Calculated properties

crystal; space group; case; functional; remark; net moment [μB/atom]; observed
half-Heusler NiMnSb; F-43m; -; WC; -; 1.33; saturation moment per atom 1.33 μB (C1_b half-Heusler)
Sr2FePbO6; I4/m; -; r2SCAN-L; not the ground state; 0.33; -
Mn5Ga2C3; R-3m; on the lattice of Ti5Ga2C3; DFT (PBEsol); -; 1.09; -
AgFeO2; P63/mmc; spins up-up-down-down; DFT (PBEsol); -; 0.00; -
Sr2UCu2S5; C2/m; under uniaxial strain of +2% in the [001] direction; hybrid DFT (HSE06); -; 0.20; -
MnIrZn4; C2/m; under uniaxial strain of +1% in the [100] direction; hybrid DFT (HSE06); -; 0.00; -
CoCuAl2; P4/mmm; -; DFT (PBEsol); -; 0.09; -
CrPt2In; P4/mmm; under biaxial strain of -2.4% in the (001) plane; DFT (PBEsol); -; 0.00; -
Co2CrGaO6; R3; +0.8% biaxial strain in the (0001) plane; DFT (PBEsol); -; 0.30; -
NbCo6Ti5; Cmmm; -; DFT (PBEsol); -; 0.42; -
spinel Fe2TiO4; Fd-3m; -; r2SCAN+rVV10; -; 1.14; saturation moment per atom 0.0514 μB (spinel)
Ba3MnSb2O6; P-3m1; -; r2SCAN+rVV10; -; 0.37; -
CuV3O8; C2/m; under biaxial strain of +0.5% in the (010) plane; r2SCAN+D3(BJ); doubtful: the result may have an error that comes from the set-up or the analysis; 0.16; -
AlNi5; Cmmm; -; optPBE-vdW; -; 0.20; -
Cr4MoN3; P6_3/mmc; -; hybrid DFT (HSE06); "not the ground state; doubtful"; 1.25; -
L12 PuPd3; Pm-3m; -; DFT (PBEsol); not the ground state; 0.00; -
CoSeS; Pmn2_1; magnetic ordering: ferromagnetic; hybrid DFT (HSE06); -; 0.33; -
Mn13Co2; C2/m; -; DFT (PBEsol); doubtful; 0.15; -
VS; P63mc; spins up-down-up-down; WC; -; 0.00; -
MnOs6Ga6; Immm; lattice parameters set to MnFe6Ga6 values; DFT (PBEsol); -; 0.28; -
MgMnCo2; R-3m; -; HSEsol; -; 0.85; -
MnTe2; Cmce; biaxially strained by +1.6% in the (001) plane, cell otherwise fixed; rev-vdW-DF2; -; 0.95; -
CrNi5Cu2; I4/mmm; -; hybrid DFT (HSE06); doubtful: it relaxed to a cell whose proportions differ from the given one's by over 8%; 0.87; -
ScTa4Fe5; P4/mmm; -; MS-B86bl; -; 0.28; -